Computed values

Ca3AsCl3 [Pm-3m, #221], sulfur substituting for chlorine (S_Cl), 1 in 12 by DFT-LDA => energy of substitution 2.23 eV
TaNbAsP [Imm2, #44], neutral tantalum vacancy (V_Ta), 36-atom cell, from the pure elements by PW91 (remark: doubtful: it includes the strain energy of another functional's geometry) => defect formation energy 3.63 eV